Within r²SCAN ΔSCF on r²SCAN+rVV10 geometries, a surface Si atom (bonded to 3 Si, and to Hf of the adsorbate; 1.0 Å below the adsorbate-free surface's top heavy atom) beside intact adsorbed HfCl4 on bare 2×2 adatom–rest-atom reconstructed (111) face of Si (areal coverage of 0.65 per square nanometer) (remark: its lab check passed, but had no case like this; the real surface's full reconstruction is left out; partly dissociated, with a bond stretched by over 18%; at best metastable, as a reacted form is lower) is found to have an EB(Si 2p3/2) (adsorbate-free surface E_vac = 0, calibrated to one experimental line) of 103.78 eV, a Si 2p3/2 BE shift from the substrate signal of -0.29 eV, a Si 2p3/2 CLS in the initial-state approximation, relative to the substrate peak of -0.38 eV and a final-state component of the Si 2p3/2 CLS (referenced to the substrate line) of 0.09 eV. Within r2SCAN meta-GGA, O_i near the a-Al2O3/bixbyite In2O3(001) interface (at a depth of 0.4 Å in amorphous Al2O3 from interface 2, bonded to 2 Al + 1 In for q = +2 and to 4 Al for q = -2) (remark: one site in one model; shallow levels aren't counted; the defect moves or rebonds away from this site; its depth differs with its charge) is found to have a stable defect charge at EF = 0, with EF measured from the VBM of bixbyite In2O3 of 1 e and a lowest-energy charge state when the Fermi level lies at the conduction band edge of bixbyite In2O3 of -1 e. Within a mean-field microkinetic model on optB88-vdW//rev-vdW-DF2 (worse than guessing on published processes), thermal ALD of CuAl on Al/Cu-terminated η2-CuAl(001) (axes b < c < a) from [Cu(Me-amd)]2, then AlI3, then H2 (doses: 10 Pa for 2 s then 100 Pa for 10 s then 100 Pa for 10 s, with 5 s purges, Me-amd: N,N'-dimethylacetamidinate) (remark: this model missed its lab check; growth from the precursor alone may be false; the precursor already loosens a ligand as it lands; the model has no sink for the precursor's carbon, so any that stays limits growth; no growth of CuAl, with solid C favoured; that may be false, as this functional puts deposition too far uphill; not yet steady; a gap in growth may be false, as a full layer can jam in the model) is found to have a net GPC (Al, 300 °C) of 0.00 atoms/nm² and a net GPC (Cu, 300 °C) of 0.064 atoms/nm². Within r2SCAN meta-GGA, Pca2₁ HfO2 with Al on 6.25% and W on 3.12% of the cation sites (unstressed, one Hf29Al2WO64 special quasi-random structure, single-domain, long axis labelled 1, positive 3 along the polarization relative to the fluorite parent phase) (remark: not checked against measurements) is found to have a d33,f with in-plane substrate clamping, along c of -5.90 pm/V. Within harmonic transition-state theory on rev-vdW-DF2, the reaction Ru(cod)(CO)3* → Ru(cyclo[CCH2CH2CHCHCH2CH2CH])(CO)3* + H* on Ru(0001) precovered with 7.5 O per nm² (1.59 nm² cell, cod: 1,5-cyclooctadiene) (remark: this method missed its lab check on clean surfaces' barriers; a ligand is bound by another atom than usual; may be too fast, as any rise to the separated fragments isn't counted) is found to have a log10(kf/s⁻¹) at 200 °C of 7.0, a log10(kf/s⁻¹) at 300 °C of 8.0 and a log10(kf/s⁻¹) at 400 °C of 8.7. Al(CH3)ClF on Al/Ru-terminated RuAl(110) was studied in detailed balance with unit sticking on optB88-vdW//rev-vdW-DF2 (remark: the same calculation in rev-vdW-DF2 missed its lab check on binding energies), where its log10 of the rate constant for desorption in s⁻¹ at 200 °C equals -2.7, its log10 of the rate constant for desorption in s⁻¹ at 300 °C equals 0.8 and its log10 of the rate constant for desorption in s⁻¹ at 400 °C equals 3.2. AlH(CH3)2 adsorbed on Al-terminated θ-CuAl2(001) precovered with 9.6 Cl per nm² (1.46 nm² cell) was studied in optB88-vdW//rev-vdW-DF2 (remark: the same calculation in rev-vdW-DF2 missed its lab check on clean surfaces; the surface itself rearranges; the layer rearranges into a higher form than its reference, and a lower one may exist; the layer has a lower arrangement that the search missed; may include a further rebuilding of the surface; it binds differently on the clean surface), where its shift in adsorption energy vs. the clean surface (positive if weaker) equals 0.07 eV. Mn_3 cluster on monolayer MoSe2 (most stable cluster geometry obtained, surface reaction not included) was studied in rev-vdW-DF2 (remark: the same calculation in r2SCAN+rVV10 missed its lab check; rests on an intact structure that is metastable against reacting with the surface), where its energy gain per atom on clustering of isolated adatoms (positive if clustering is favorable) equals 0.77 eV, its binding energy of one atom to the rest of the adsorbed cluster, relative to an isolated adatom (positive if bound) equals 1.52 eV and its Eb/n relative to isolated gas-phase atoms (positive = bound) equals 1.50 eV.